| Compound | Symmetry | Theory | Bulk modulus [GPa] |
|---|---|---|---|
| tetragonal LiAl5S8 (lithium aluminum sulfide) | P-4 | r²SCAN | 47 |
| rhombohedral Mg15NiO16 (magnesium nickel oxide) | R-3m | r2SCAN+U | 170 |
| cubic Sc2Mg2O (scandium magnesium oxide) | Fd-3m | r2SCAN+rVV10 | 74 |
| tetragonal O1 S3 Si2 | P-4n2 | r²SCAN | 16 |